compound, case, theory, remark, shortest H-Sc distance from the solute [Å], shortest H-O distance from the solute [Å], net Bader charge of the H solute [e], H solute Voronoi volume [Å³]
H interstitial at the coincidence-site-lattice interface between Al3Sc(111) and O-terminated α-SiO2(0001) (quartz), "lowest-energy site, one solute atom per 0.87 nm², 3:4 surface unit cell match, twist angle 30°, SiO2 strain 1.7% and 1.7%", r²SCAN, "an idealized interface, with no sites tried inside the SiO2; the partner has distorted; a lower structure may exist", 1.95, 2.62, -0.65, 15.5